* Y3AgZn2 in No. 123: r2SCAN+SOC volume 23 Å³ per atom
* SnGeBi4Se8 in Cm: vdW-DF2 volume 32 Å³ per atom